HISS predicts that a substitutional Mn dopant in elemental silicon-I (total magnetic moment 2 μB for q = +1 and 3 μB for q = 0) (remark: may be a broken-symmetry spin state; the carrier changes its orbital on the way; from an extrapolated curve; such barriers missed their lab check, and real ones can be far lower) has a classical electron trapping barrier from configuration-coordinate potential energy curves, defect charge +1 before capture of 1.49 eV and a classical barrier for hole capture at charge state 0 (configuration-coordinate diagram) of 0.17 eV.
r2SCAN+rVV10 predicts that the reaction Hf* + 4 F* + 3 HCOOH(g) → Hf vacancy + HfF(HCOO)3(g) + 3 HF(g) at a top Hf atom (originally bonded to 5 F and 1 O) on amorphous-phase HfO2, θ(F) = 6.7 nm⁻² (lateral cell area of 1.19 nm²) (remark: this method missed its lab check on which materials etch; one patch of a glass that a learned potential made; the surface is metastable, as it has a lower form) has an overall ΔE per removed atom of 4.69 eV.
PBEsol + Landauer transport gives the C40 VSi2(0001) / 7 atomic planes of Ta-terminated rock-salt TaN(111) / C40 VSi2(0001) junction (written from the bottom layer up, lattice-matched with 3:7:3 surface cells, strains up to 3.1%, close-packed rows misoriented by 18° at the lower interface and 18° at the upper) (remark: the same calculation in r2SCAN missed its lab check on sharp joins of pure metals; an idealized interface) an areal resistance of 4.82 fΩ m², a ⟨R⟩, average electron reflection probability of 66.1 % and a conductance per area from the Landauer formula of 0.1372 ×10¹⁵ S/m².
CCSD(T)//ωB97X-D3(BJ) predicts that the gas-phase ion-pair formation e⁻ + AlCpCl2 → AlCl2⁻ + Cp⁺ + e⁻ (remark: not checked against measurements) has a thermodynamic threshold energy at 0 K of 9.47 eV.
r2SCAN+rVV10 predicts that the ligand transfer F* + Al(CH3)3 → CH3* + AlF(CH3)2, which hands CH3 to a top Ga atom (originally bonded to 3 F and 2 O; already with 1 CH3 in place of as many F) on fluorinated β-Ga2O3 (010) surface with an F coverage of 11.6 nm⁻² (lateral cell area of 1.37 nm²) (remark: the surface is metastable, as it has a lower form) has a length of the newly formed C-Ga bond in the product of 1.93 Å.
DD-PBE0 on HSE06 geometries gives interstitial O next to a C dopant on a N site in beta-trisilicon tetranitride (charge +2, spin 1/2, on the N site with 3 Si at a mean 1.73 Å, about C1 symmetry, nucleus: Si with 3 N at 1.70 to 1.72 Å and 1 C at 1.85 Å, 1.85 Å from the atom with the most spin) a spin-up minus spin-down electron count in the atom's Voronoi cell of 0.001 electrons.
transition-state theory on r2SCAN+rVV10 predicts that the reaction Mg(C5H5)2(g) + NH2* → NH(MgC5H5)* + C5H6(g) (exchange with a surface group; the two bonds swap partners) at a surface In atom on InN (10-10) surface, otherwise clean (N-H at a neighbouring site, 1.61 nm² periodic surface cell) (remark: not checked against measurements; a higher saddle may lie on the way; a lower path may exist; the saddle covers only a later part of the step; the surface rearranged as it relaxed) has a lg(k/s⁻¹), path start → TS, at 400 °C of -4.3, a lg(k/s⁻¹), path start → TS, at 550 °C of -1.1 and a lg(k/s⁻¹), path start → TS, at 700 °C of 1.1.
rev-vdW-DF2 gives CH3C(O)NCH adsorbed on the Rh(111) surface (remark: some starts fell apart, so it may be short-lived) an internal C-O bond length of the adsorbate of 1.25 Å.